Computed values

a-In2O3:Cl_i
functional: hybrid DFT (HSE06)
remark: a learned potential made the glass; not checked against measurements; a lower hop is often missed; one hop doesn't show how mobile it is
standard deviation over sites of the lowest single-hop barrier for Cl migration, charge -1: 0.58 eV

H_O (one H on an O site) in amorphous Ga-Sn-Zn oxide with Ga:Sn:Zn = 1:2:4
functional: DFT (r2SCAN)
remark: a learned potential made the glass; not checked against measurements
σ of the lowest single-hop energy barrier over sites, metal-bound H → hydroxyl, charge +1: 0.71 eV
site-to-site variation (standard deviation) of the lowest single-step migration energy, H moving among metals at charge +1: 0.85 eV